DFT results

PET-OMAD-S (machine-learned potential) gives Sn3STe2 in P3m1 (P3m1 order with 33% unlike pairs) an E − E(P-3m1 order, 33% unlike pairs) of -0.001 meV per atom.
revPBE gives Pb2GeSe3 in P-3m1 (P-3m1 order with 17% unlike pairs) (remark: doubtful: it includes the strain energy of another functional's geometry) an E − E(P-3m1 order, 33% unlike pairs) of 2.779 meV per atom.
r2SCANh predicts that Sr2BaO3 in P-3m1 (P-3m1 order with 17% unlike pairs) (remark: doubtful: it includes the strain energy of another functional's geometry) has an E − E(P-3m1 order, 33% unlike pairs) of 0.230 meV per atom.